Simulation summary

| compound | symmetry | method | total magnetic moment per atom [μB/atom] |
|---|---|---|---|
| PdIrO4 | P2/m, no. 10 | r2SCAN | 0.0 |
| Fr2Fe3S4 | Ibam, no. 72 | r2SCAN+rVV10 | 0.0 |
| Mn3Pd2Au3 | P-62m | r2SCAN | 0.0 |
| LaCrF7 | P21/c, no. 14 | r2SCAN+U | 0.2 |
| Rb3GdSb2O6 | P-3m1, no. 164 | r2SCAN | 0.6 |
| Na5Fe2(CO3)2(PO4)2 | Pm | r2SCAN+U | 0.0 |
| Hf2MoO6 | P-1, no. 2 | r2SCAN+U | 0.2 |
| LuCrOS2 | C2/m, no. 12 | r2SCAN | 0.6 |
| AgAlCr4Se8 | F-43m, no. 216 | r2SCAN | 0.9 |
| Lu2CuO4 | I4/mmm, no. 139 | r2SCAN+U | 0.0 |
| FeRuP | Pnma | r2SCAN | 0.0 |
| BaMn2FeH8 | P-3, no. 147 | r2SCAN | 0.0 |